NiPt2Ge3 (C2/m) was studied in r2SCAN, where its V/N equals 16 Å³/atom.
TaRb₃Cl₂F₆ (C2/m) was studied in r2SCAN, where its V/N equals 26 Å³/atom.
Within r2SCAN, Co₄ScP₂ (P4₂/mnm) is found to have a V/N of 12 Å³/atom.
Within r2SCAN, FeWV₄ (P4/mmm) is found to have a V/N of 13 Å³/atom.
Within r2SCAN, BaGaP₂O₈ (C2/m) is found to have a V/N of 13 Å³/atom.
Within r2SCAN, Bi₂AgNi (P3̄m1) is found to have a V/N of 23 Å³/atom.
Within r2SCAN+rVV10, CsRb2InI4 (P2/m) is found to have a V/N of 49 Å³/atom.
Within r2SCAN, Sc6As2P3Te (C2/m) is found to have a V/N of 20 Å³/atom.